{"formula": "Y₅Sc₃C₂N₂S₄", "sg": "Cm, no. 8", "xc": "r2SCAN", "density of states within about 0.4 eV of the Fermi level [states/eV per atom]": 0.244, "energy of mixing from Y4CNS2 and Sc4CNS2 in the P2/m structure [meV/atom]": 32.59}